{"compound": "NaTh2Ga2Ge2N2", "space_group": "P-3m1, No. 164", "method": "r2SCAN+rVV10", "D_calc [g/cm3]": 7.29, "E_compound − E_competing phases [meV/atom]": 6, "cohesive energy per atom [eV atom⁻¹]": 5.15, "Fermi-level density of states [per eV per atom]": 0.04}
{"compound": "enargite-type Cu3PS4", "system": "Ni on the Cu site", "method": "r2SCAN, against HSE06's band edges", "donor ionization energy [eV]": 1.63, "depth ΔE of the deepest defect level from the closer of Ec and Ev [eV]": 0.72, "acceptor charge transition level referenced to the VBM [eV]": 1.52, "classical capture barrier [eV]": 3.01, "acceptor-related emission peak energy [eV]": 1.37}